Q: What does r2SCAN give for a neutral vacancy on the Zr sublattice in ordered Hf0.5Zr0.5Cu3 [Pmm2, No. 25] (32-atom cell)?
A: The density of states within about 0.4 eV of the Fermi level is 0.476 states/eV per atom.

Q: What does HSE06 give for Fe incorporated on the Cr sublattice in beta-dichromium nitride [P-31m, No. 162] (16.7% Fe) (remark: doubtful: the cell isn't fully relaxed)?
A: The density of states within about 0.4 eV of the Fermi level is 0.285 states/eV per atom, the spin polarisation near the Fermi level is 30.28 %, the net spin moment of the cell is 17 μB and the largest spin moment on one atom is 3.177 μB.

Q: What does PBEsol give for V2MoMn [F-43m, No. 216] (remark: without LO-TO splitting)?
A: The highest zone-center phonon frequency is 308 cm⁻¹.

Q: What does M11 give for Mg3Pb5S7Se [Cm]?
A: The calculated widest gap near the Fermi level is 4.863 eV and the calculated gap between filled and empty levels is 4.863 eV.

Q: What does r2SCAN give for tetragonal zircon bismuth vanadate (100) [I41/amd, No. 141] (3.7 Å film)?
A: The surface energy is 0.41 J/m².

Q: What does r2SCAN+SOC give for Cd incorporated on the Sn sublattice in PtPd9Sn2 [P4/mmm, No. 123] (1 in 4) (remark: doubtful: it includes the strain energy of another functional's geometry)?
A: The substitution energy is 0.59 eV.

Q: What does BEEF-vdW give for Hg substituting for Ga in Hf2Zn2Ga [P4/mbm] (1 in 6)?
A: The substitution energy is 0.90 eV.

Q: What does MACE-MPA-0 (machine-learned potential) give for NbNi4P2 [P42/mnm, No. 136] (remark: without LO-TO splitting)?
A: The highest zone-center phonon frequency is 401 cm⁻¹.